DFT results

- AgAuGa$_2$Se$_4$ (I$\bar{4}$): SevenNet-l3i5 (machine-learned potential) (remark: without LO-TO splitting) highest Γ-point phonon frequency 203 cm^-1